First-principles data

product complex of the vapor-phase ligand redistribution HfI4 + Zn(C2H5)2 → Hf(C2H5)I3 + Zn(C2H5)I, singlet | ωB97X-D3(BJ) | Zn–I distance (bond formed in the reaction): 2.58 Å | bond order (Mayer) of the Zn–I bond formed on going from reactants to products: 0.63